rhodium (Rh) (Fm$\bar{3}$m), Ar–vacancy complex, Ar next to 12 Rh
functional: r2SCAN
lowest of the three local vibrational mode energies of Ar (host atoms fixed): 21 meV
second-lowest of the three local vibrational mode energies of Ar (host atoms fixed): 21 meV
highest Ar vibrational frequency ħω in the rigid-lattice approximation: 21 meV